First-principles data

We ran r2SCAN meta-GGA on an O atom (bonded to 1 In and 3 Zn; 2.77 Å from the defect) at an O vacancy holding two H (charge 0; as two H on metals; the missing O was bonded to 1 In and 3 Zn; nearest metals In at 2.0 Å, Zn at 2.1 Å, Zn at 2.1 Å, Zn at 2.3 Å and In at 3.3 Å) in amorphous InZnO_x (In/Zn = 1/3) (remark: such values missed their lab check; a learned potential made the glass) and found that its ¹⁷O quadrupole coupling constant (C_Q) is 4.73 MHz and its EFG tensor asymmetry is 0.36.
When the gas-phase ligand exchange TaH3Cp2 + Al(CH3)3 → TaH2(CH3)Cp2 + AlH(CH3)2 is calculated with ωB97X-D3(BJ), the entropy change of the reaction at 298 K and 1 bar is -4.8 J/(mol K) and the ΔZPE_rxn is 2.5 kJ/mol.